Calculated properties

[PBEsol ΔSCF on HSE06 geometries] GeO2 on Ge(001), Ge atom (bonded to 3 O at 1.86 to 1.92 Å; 0.0 Å from the defect's centre; 3.4 Å into the amorphous GeO2 from the interface) at a Ge dangling bond (backed by three O) (charge -1; 3.4 Å into the amorphous GeO2 from the interface) in a stack (remark: atoms' shifts narrowly missed their lab check; one small model of the interface): Ge 2p core-level shift (CLS) referenced to the same atom in the defect-free cell = -2.21 eV, initial-state Ge 2p binding energy shift relative to the same atom in the defect-free structure = -1.97 eV, final-state (screening) contribution to the Ge 2p binding energy shift relative to the same atom in the defect-free structure = -0.24 eV